LAK on r2SCAN geometries predicts that an In atom (bonded to 5 O; 3.52 Å from the defect) at an O vacancy holding one H (charge +1; as H on metal; the missing O was bonded to 2 In and 1 Ga; nearest metals Ga at 1.9 Å, In at 2.1 Å, In at 2.5 Å, Ga at 3.5 Å and In at 3.5 Å) in amorphous InGaZnO4 (cooled at 270 K/ps) (remark: such values missed their lab check, which had only other elements; a learned potential made the glass; the sign means little, as η is near 1) has a quadrupole coupling C_Q of ¹¹⁵In of 178 MHz.